Simulation summary

r2SCAN+rVV10 run on a-Te71Si14As9S6 (remark: a learned potential made the glass) finished: harmonic specific heat at 500 K = 0.237 J g⁻¹ K⁻¹, harmonic specific heat at 600 K = 0.238 J g⁻¹ K⁻¹